Simulation summary

Compound	Symmetry	System	Method	Remark	EA [eV]	experimental value
ordered Hf0.5Zr0.5O2(0 1 0)	Pc	5.0 Å thick film	SCAN	-	3.71	-
ordered CdSe0.5Te0.5(11-20)	P3m1	8.9 Å thick film	HSE06@PBE	-	3.87	-
GaS	-	neutral S-on-Ga antisite in a sheet, 36 atoms per supercell	HSE06	doubtful	5.67	-
Ga2AlPAs2(11-20)	P3m1	8.0 Å thick film	PBE	-	4.04	-
zinc-blende InP(1 1 0)	-	8.4 Å thick film	PBE	-	4.01	electron affinity = 4.38 eV (single crystal, (110) face, photoelectric threshold minus gap)
ordered In0.5Ga0.5S	R3m	two-dimensional (2D) nanosheet, number of layers: 2	LDA	doubtful	4.14	-
La2Si3N4O3	P-421m	(100) surface, 11.7 Å film	WC	-	2.17	-
orthorhombic CaF2(0 1 0)	-	5.5 Å thick film	vdW-DF-C09	-	0.83	-